| formula | space group | system | method | result |
|---|---|---|---|---|
| orthorhombic ZrW2MoSi8 | Pmmm | - | HSE06 | cell volume per atom 14.0 A^3/atom |
| monoclinic PbPtS3Se | C2/m | - | HSE06 | calculated band-gap energy 0.62 eV |
| Rb4HCl2Br | P2/m | +0.5% uniaxial strain along [100] | evGW@r²SCAN | calculated band-gap energy 6.95 eV |
| monoclinic MgPbSn2Te4 | P2/m | - | PET-MAD-S 1.6 (machine-learned potential) | cell volume per atom 31.8 A^3/atom |